Calculated properties

InP (110) surface, bare before adsorption, with 10.9 × 10¹⁴ F atoms/cm² adsorbed, reaction HF(g) → F(surface) + 1/2 H2(g), cell area 1.47 nm² | HSE06//r²SCAN+rVV10 (remark: r2SCAN+rVV10 missed its lab check on metals; a rebuilt layer, which a real surface needn't reach) | mean reaction energy (from zero up to this coverage) -0.46 eV
Al(Me-amd) adsorbed on Ni(111), Me-amd: N,N'-dimethylacetamidinate | optB88-vdW//rev-vdW-DF2 (remark: the same calculation in rev-vdW-DF2 missed its lab check) | formation energy (against Al(s), CH4(g), NH3(g) and H2(g)) 1.46 eV
H abstraction from N2H4* by Me-amd* yielding NH2NH* and HMe-amd* on the (111) surface of iridium, HMe-amd: N,N'-dimethylacetamidine, Me-amd: N,N'-dimethylacetamidinate | r²SCAN+rVV10//rev-vdW-DF2 (remark: the same calculation in rev-vdW-DF2 missed its lab check; the barrier may be too low, as DFT didn't follow the whole path) | activation barrier from the separately adsorbed reactants 0.70 eV
α-cristobalite SiO2(101) slab bearing 4.9 NH2 per square nanometer of surface, loss peak (mostly the scissor of NH2 bonded to Si; the lower in wavenumber of 2 such) in the infrared difference spectrum (after less before, reacting groups only, field normal to the surface, 20 cm-1 line width) of the step N-H* + HfCl4 → N-HfCl3* + HCl, simulation cell of 1.6 nm² | r²SCAN+rVV10 (remark: such values missed their lab check in r2SCAN+rVV10; one of several forms of this termination; the product may have lower forms) | harmonic wavenumber 1560 cm-1
diamond (C), Mo interstitial | r²SCAN with HSE06 band edges (remark: a lower state may be missing; not converged with the cell's size; less sure for a partly filled d or f shell; the host's gap may be too narrow) | transition level above valence band (+1/0) 0.94 eV | transition level below conduction band (+1/0) 4.36 eV | transition level above valence band (0/-1) 4.96 eV | transition level below conduction band (0/-1) 0.33 eV
zinc-blende GaSb, C atom occupying a Ga lattice site, in the q = +1 charge state | HSE06 | on-site force constant of C (in any direction) 9.9 eV/Å²
the gas-phase dissociative ionization e⁻ + SF2Cl → SF2⁺ + Cl + 2 e⁻ | r²SCAN-D4//ωB97X-D3(BJ) (remark: not checked against measurements) | thermochemical threshold energy at 0 K 11.36 eV
the gas-phase oxidative addition RhCp(CO) + HCl → RhHCpCl(CO) | CCSD(T)//ωB97X-D3(BJ) (remark: the same calculation in ωB97M-V missed its lab check on transition metals' reaction enthalpies) | reaction enthalpy at 298 K -159.5 kJ/mol
HCl adsorbed on Ni/Si-terminated NiSi(111) | rev-vdW-DF2 | Cl-H bond length within the adsorbate 1.32 Å
tetragonal (P42/nmc) HfO2 with La on 6.25% of the cation sites and Ta on 6.25% of the cation sites, clamped to the polar phase's (001) plane at -2% biaxial strain, in its own lowest orientation, one quasi-random Hf28La2Ta2O64 cell | LDA (remark: not checked against measurements; the tetragonal cell is distorted, and is tetragonal only on average) | mean optical permittivity 5.18
gas-phase dissociation Ni(C2Me2)(CO)2⁺ → Ni(C2Me2)(CO)⁺ + CO, C2Me2: 2-butyne | ωB97M-V//ωB97X-D3(BJ) (remark: not checked against measurements; far from the other functionals; the double hybrid and the other functionals disagree) | dissociation energy at 0 K 0.93 eV
Ga(CH3)3 + SiCl4 → Ga(CH3)2Cl + SiCl3CH3 (gas-phase ligand exchange) | PBE0-D3(BJ)//ωB97X-D3(BJ) (remark: not checked against measurements) | activation enthalpy at 298 K (from separated reactants, singlet path) 95.0 kJ/mol
isolated titanium atom on a free-standing hexagonal BN monolayer with a single boron vacancy, at the relaxed adatom position | r²SCAN+rVV10 (remark: this method missed its lab check) | distance from the sheet's mid-plane 1.17 Å
SiN adsorbed on Mo(321) | rev-vdW-DF2 | shortest bond from adsorbate N to surface Mo 1.99 Å | shortest bond from adsorbate Si to surface Mo 2.43 Å | N-Si bond length within the adsorbate 1.74 Å
amorphous HfO2 on amorphous SiO2, Si atom (bonded to 4 O at 1.57 to 1.74 Å; 2.2 Å from the defect's centre; 1.6 Å into the amorphous SiO2 from the interface) at an O vacancy (charge +2; 3.1 Å into the amorphous SiO2 from the interface) in a stack | PBEsol ΔSCF on HSE06 geometries (remark: atoms' shifts narrowly missed their lab check; one small model of the interface; includes a wider rearrangement of the stack; the frozen core made Si's shifts 12% too large in test molecules) | final-state (screening) part of the Si 2p shift (relative to the mean line inside the amorphous SiO2 without the defect) -0.22 eV
gas-phase SiH2Cl2 activation by Ir(CH2CHCH2)(CO)3 through oxidative addition to yield Ir(CH2CHCH2)(SiH2Cl)Cl(CO)3 | transition-state theory with Eckart tunneling on PW6B95-D3(BJ)//ωB97X-D3(BJ) (remark: the same calculation in ωB97M-V missed its lab check on rates; may be far slower at low pressure) | log10 of the rate constant in cm³ molecule⁻¹ s⁻¹ (100 °C, high-pressure limit) -31.0 | log10 of the rate constant in cm³ molecule⁻¹ s⁻¹ (200 °C, high-pressure limit) -27.6 | log10 of the rate constant in cm³ molecule⁻¹ s⁻¹ (300 °C, high-pressure limit) -25.4 | log10 of the rate constant in cm³ molecule⁻¹ s⁻¹ (400 °C, high-pressure limit) -23.8
Ga/Nb-substituted BaTiO3 in the perovskite structure (1 Ti-site Ga and 1 Ti-site Nb per 8 f.u.), single-domain Cm phase, lowest-energy configuration sampled, clamped at its stress-free lattice, 0 K, pseudocubic axes ordered a ≤ b ≤ c | r²SCAN+rVV10 with PBEsol's Born charges and ε∞ (remark: this method missed its lab check; the cell is polar, so this may be a frozen ferroelectric's response) | mean static permittivity 64.8 | static permittivity along a 78.6 | static permittivity along b 78.6 | static permittivity along c 37.3
HfO2 in No. 14, baddeleyite lattice, a < b < c, β = 100°, stretched along [001], other σ_ij = 0 | r2SCAN | true tensile stress (at 1% tensile strain) 2.08 GPa | true tensile stress (at 2.5% tensile strain) 5.85 GPa | true tensile stress (at 5% tensile strain) 12.5 GPa | true tensile stress (at 6.2% tensile strain) 15.4 GPa | true tensile stress (at 7.2% tensile strain) 16.8 GPa | true tensile stress (at 7.5% tensile strain) 16.9 GPa
wurtzite AlN, C atom occupying a N lattice site, charge +2, spin 1/2, about Cs symmetry, nucleus: Al with 3 N at 1.81 Å and 1 C at 2.00 Å, 2.0 Å from the atom with the most spin | HSE06 (remark: this charge is never the stable one; the ground state is unsure) | quadrupole coupling eQVzz/h of ²⁷Al 18.7 MHz | field-gradient asymmetry η 0.52 | net spin on the atom (in its Voronoi cell) -0.002 electrons | net s spin on the atom (in its PAW sphere) -0.001 electrons | net p spin on the atom (in its PAW sphere) -0.004 electrons
Ti in P63/mmc, interstitial O at the I2 stacking fault on (0001) | PBEsol on r²SCAN geometries (remark: not checked against measurements; the reference site may not be converged) | segregation energy (on the lowest site in the fault, negative if bound) -0.102 eV
TiN(100) (clean surface), surface Ti atom (bonded to 5 N, and to C of the adsorbate; 0.1 Å below the adsorbate-free surface's top heavy atom) beside intact adsorbed (benzene)(1,3-cyclohexadiene)ruthenium, θ = 0.86 nm⁻² | r²SCAN ΔSCF on r²SCAN+rVV10 geometries (remark: its lab check passed, but had no case like this; partly dissociated, with a bond stretched by over 18%; its calibration, in a metal, may not carry over) | core-level Ti 2p3/2 binding energy (from the Fermi level, calibrated to one measured line) 454.80 eV
tetragonal (P42/nmc) HfO2 with uncompensated vacancies on 3.12% of the O sites, clamped to the polar phase's (111) plane at 0% biaxial strain, in its own lowest orientation, Hf32O62 cell | r²SCAN+rVV10 | effective coordination number of Hf 6.4 | mean bond length of Hf 2.133 Å | effective coordination number of O 3.3 | mean bond length of O 2.133 Å
second intermediate in the aqueous cleavage of the Ge-Sn bond of GeF3-SnH3 (a cluster model of GeSn) by F⁻, 3 further explicit waters, etchant at 1 mol/L, associative path; at this point: adduct | B3LYP-D4/C-PCM | Ge-Sn distance (bond to the leaving group) 2.635 Å | Ge-O distance (new bond) 2.206 Å | angle between the new bond and the bond to the leaving group 91 degrees
bare Co(0001) versus methylated amorphous SiO2 (a model of SiOCH), with 2.8 Si-CH3 and 1.4 OH per nm², initial uptake of bis(ethylcyclopentadienyl)ruthenium after the inhibitor butanal (100 Pa; a full layer wherever it stays), precursor at 10 Pa | transition-state theory on rev-vdW-DF2//r²SCAN+rVV10 (no better than guessing on published processes) (remark: this method missed its lab check on sticking probabilities; first steps on ideal surfaces, not a film's selectivity; one patch of a glass that a learned potential made; the limits are for a further step that takes 1 s or no time; the slab may have a lower form; this approach missed its lab check on selectivity; uptake on Co(0001) is rough; uptake on SiOCH may be too high) | lower limit of log10 of the uptake rate on Co(0001) over that on SiOCH (150 °C) -31.0 | upper limit of log10 of the uptake rate on Co(0001) over that on SiOCH (150 °C) -28.0